Ni2AuSn2 (P3m1), at 12 GPa by r²SCAN → ΔV/V$_0$ -7.301 %
InGaN$_2$ (P3m1, #156), at 1.5 gigapascals by r²SCAN → ΔV/V$_0$ -0.914 %
Zn$_2$SiO$_4$ (I$\bar{4}$2m, #121), at 3 gigapascals by r²SCAN → ΔV/V$_0$ -2.508 %
Sr$_2$NbO$_4$ (I4/mmm, #139), at 20 gigapascals by r²SCAN → ΔV/V$_0$ -10.46 %
MoSiGe (P3212), at 6 GPa by HSE06 → ΔV/V$_0$ -2.662 %
Mg$_2$AuGaSe$_4$ (I$\bar{4}$2m, #121), at 2 gigapascals by HSE06 → ΔV/V$_0$ -3.300 %
ScAgCr2O8 (I-4m2), at 5 GPa by HSE06 → ΔV/V$_0$ -4.459 %
Sr4SbPBr2 (I-4m2), at 2 GPa by r²SCAN → ΔV/V$_0$ -6.074 %
Al4P3As (R3m), at 6 GPa by r²SCAN → ΔV/V$_0$ -5.898 %
SnGe (R$\bar{3}$m, #166), at 1 gigapascals by r²SCAN → ΔV/V$_0$ -1.870 %
Rb$_2$NbSeCl$_5$ (I4mm, #107), at 4 gigapascals by r²SCAN → ΔV/V$_0$ -14.95 %
Mg$_2$Cd$_4$S$_3$Se$_3$ (P3m1, #156), at 4.5 gigapascals by r²SCAN → ΔV/V$_0$ -6.816 %
SrS$_2$ (I4/mcm, #140), at 1.5 gigapascals by r²SCAN → ΔV/V$_0$ -2.646 %
NaNCO (R3m, #160), at 2.5 gigapascals by r²SCAN → ΔV/V$_0$ -7.172 %
OsGa3 (P42/mnm), at 6 GPa by r²SCAN → ΔV/V$_0$ -3.976 %
La$_2$Ge$_2$Se (R$\bar{3}$m, #166), at 6 gigapascals by r²SCAN → ΔV/V$_0$ -7.413 %
MgSnTe$_2$ (R$\bar{3}$m, #166), at 1 gigapascals by r²SCAN → ΔV/V$_0$ -2.035 %
TaPt$_2$SSe$_5$ (P3m1, #156), at 3 gigapascals by r²SCAN+D3(BJ) → ΔV/V$_0$ -6.978 %
ZnV$_2$O$_6$ (Amm2, #38), at 2 gigapascals by r²SCAN → ΔV/V$_0$ -2.644 %
chalcopyrite ZnSnP2 (I-42d), at 3 GPa by r²SCAN → ΔV/V$_0$ -3.641 %
2H-AlP, at 3 gigapascals by r²SCAN → ΔV/V$_0$ -3.051 %
InAl$_4$P$_5$ (R3m, #160), at 4.5 gigapascals by HSE06 → ΔV/V$_0$ -4.653 %
layered hexagonal MgMoN$_2$, at 6 gigapascals by r²SCAN → ΔV/V$_0$ -2.131 %
HfZrTiSe$_6$ (P312, #149), at 2 gigapascals by r²SCAN+D3(BJ) → ΔV/V$_0$ -5.129 %
Mo$_2$N (R$\bar{3}$m, #166), at 4 gigapascals by r²SCAN → ΔV/V$_0$ -1.187 %
ScInGa2N4 (P3m1), at 3 GPa by r²SCAN → ΔV/V$_0$ -1.768 %
B$_5$N$_2$P$_2$As (I$\bar{4}$m2, #119), at 7.5 gigapascals by r²SCAN → ΔV/V$_0$ -3.359 %
Ta$_2$NiAl$_3$ (P6$_3$/mmc, #194), at 10 gigapascals by r²SCAN → ΔV/V$_0$ -4.837 %
chalcopyrite MgSiAs$_2$, at 2 gigapascals by r²SCAN → ΔV/V$_0$ -2.861 %
In$_2$GaAsSb$_2$ (P$\bar{4}$m2, #115), at 8 gigapascals by r²SCAN → ΔV/V$_0$ -11.33 %
BaN2Ti (#122), external pressure of 20 GPa by r²SCAN → ΔV/V$_0$ -14.38 %
CoSi$_2$ (I4/mcm, #140), at 1.5 gigapascals by r²SCAN → ΔV/V$_0$ -0.758 %